Computed values

At the RPBE//rev-vdW-DF2 level, the reaction chd* → cyclo[CH2CHCHCHCHCH]* + H* on Si-terminated C49-TiSi2(021) (axes a < c < b) (chd: 1,3-cyclohexadiene) shows an E$_a$ from the adsorbed reactant of 0.89 eV and a transition-state energy referenced to the vapour-phase reactant of 0.90 eV.
At the RPBE//rev-vdW-DF2 level, the reaction Ru(C2H5)Cp(CO)2* → Ru(C2H4)Cp(CO)2* + H* on Ru(10-11) shows an E$_a$ from the adsorbed reactant of 0.81 eV and a transition-state energy referenced to the vapour-phase reactant of 0.12 eV.
According to RPBE//rev-vdW-DF2, the loss of one H atom from adsorbed CH$_2$CH to the Al/Ir-terminated IrAl(110) surface, leaving CH$_2$C* and H* has an E$_a$ from the adsorbed reactant of 0.67 eV.
At the optB88-vdW//rev-vdW-DF2 level, SiClOCH(CH$_2$N(CH$_3$)$_2$)(CH$_3$)* → dmap* + SiCl* on Ni-terminated δ-Ni$_2$Si(100) (b < a < c) (dmap: 1-dimethylamino-2-propoxide) (remark: the same calculation in rev-vdW-DF2 missed its lab check; the barrier may be far too high, as the path may not begin at the reactant's lowest pose) shows an E$_a$ from the adsorbed reactant of 1.19 eV.
According to optB88-vdW//rev-vdW-DF2, splitting of CHCHCCHCH* into co-products CHCHCCH* and CH* on the (111) face of copper (remark: the same calculation in rev-vdW-DF2 missed its lab check) has an E$_a$ from the adsorbed reactant of 2.09 eV.
At the optB88-vdW//rev-vdW-DF2 level, splitting of chemisorbed SiBr$_3$N(CH$_3$)$_2$ into adsorbed SiBr$_2$N(CH$_3$)$_2$ and a bromine adatom on Si-terminated TaSi$_2$(10$\bar{1}$2) (remark: the same calculation in rev-vdW-DF2 missed its lab check) shows an E$_a$ from the adsorbed reactant of 0.45 eV and a transition-state energy referenced to the vapour-phase reactant of -0.47 eV.
At the r2SCAN+rVV10//rev-vdW-DF2 level, the reaction Al(CH3CH(CH2)CH3)(Cp)* → Al(Cp)* + CH3CH(CH2)CH3* on Al-terminated Al3Ta(110) (remark: the same calculation in rev-vdW-DF2 missed its lab check; an earlier saddle may be higher) shows an E$_a$ from the adsorbed reactant of 0.51 eV.
At the optB88-vdW//rev-vdW-DF2 level, the reaction RhCp(CO)* → Rh(CO)* + (Cp)* on Al/Rh-terminated RhAl(110) (remark: the same calculation in rev-vdW-DF2 missed its lab check) shows an E$_a$ from the adsorbed reactant of 0.82 eV.
At the RPBE//rev-vdW-DF2 level, cyclo[C(CCO)CCHCHCH]* → cyclo[C(C)CCHCHCH]* + CO* on the Rh(211) surface shows an E$_a$ from the adsorbed reactant of 0.36 eV.
At the RPBE//rev-vdW-DF2 level, Al(CH$_3$CH(CH$_2$)CH$_3$)F$_2$* → Al(CH$_3$CH(CH$_2$)CH$_3$)F* + F* on the Al-terminated γ-TiAl(110) surface shows an E$_a$ from the adsorbed reactant of 0.58 eV and a transition-state energy referenced to the vapour-phase reactant of -0.58 eV.
According to rev-vdW-DF2, the reaction SiH3F* → SiH2F* + H* on Mo(321) (remark: this method missed its lab check; it probably has a faster way to split) has an E$_a$ from the adsorbed reactant of 0.00 eV and a transition-state energy referenced to the vapour-phase reactant of -2.30 eV.
According to optB88-vdW//rev-vdW-DF2, MoF$_4$* dissociation to MoF$_3$* and F* on the Mo/N termination of β-Mo$_2$N(001) (remark: the same calculation in rev-vdW-DF2 missed its lab check) has an E$_a$ from the adsorbed reactant of 0.85 eV.
At the rev-vdW-DF2 level, the reaction Hf(N(CH3)2)3N* → Hf(N(CH3)2)2N* + N(CH3)2* on Hf/N-terminated HfN(100) (remark: this method missed its lab check; the program warned about an electronic state) shows an E$_a$ from the adsorbed reactant of 1.13 eV.
At the optB88-vdW//rev-vdW-DF2 level, the decomposition of surface-bound CH$_2$CC(O)CHCCC to surface-bound CHCC(O)CHCCC and hydrogen adatom on Ir(211) (remark: the same calculation in rev-vdW-DF2 missed its lab check) shows an E$_a$ from the adsorbed reactant of 0.95 eV.
At the r2SCAN+rVV10//rev-vdW-DF2 level, SiF$_2$CH$_3$(ads) → CH$_3$(ads) + SiF$_2$(ads) on CoSi$_2$(111) with Si termination (remark: the same calculation in rev-vdW-DF2 missed its lab check) shows an E$_a$ from the adsorbed reactant of 0.65 eV.
According to rev-vdW-DF2, the reaction cyclo[CH(CH2CH3)CH2CH2CH2CH2]* → cyclo[C(CH2CH3)CH2CH2CH2CH2]* + H* on Si-terminated NiSi2(111) (remark: this method missed its lab check) has an E$_a$ from the adsorbed reactant of 1.55 eV and a transition-state energy referenced to the vapour-phase reactant of 1.02 eV.